{"compound": "amorphous InGaZnO4 quenched at 270 K/ps", "system": "hydroxyl's H at interstitial H (charge -1; with two electrons trapped on metals)", "method": "r2SCAN meta-GGA", "remark": "such values missed their lab check, which had only other elements; a learned potential made the glass; some sites may ionize in a larger cell; some sites aren't minima in HSE06; most sites include a lasting rearrangement of the glass; most sites are probably less stable than at charge +1", "average absolute value of C_Q(²H) across the 5 O–H sites whose O has 2 In and 1 Zn bonded neighbors [MHz]": 0.233, "average absolute value of C_Q(²H) across the 3 O–H sites whose O has 1 In and 1 Ga bonded neighbors [MHz]": 0.284, "size of the quadrupole coupling C_Q of ²H (mean over the 4 sites where its O is bonded to 1 In, 1 Ga and 1 Zn) [MHz]": 0.256, "average absolute value of C_Q(²H) across the 4 O–H sites whose O has 1 In and 2 Zn bonded neighbors [MHz]": 0.264}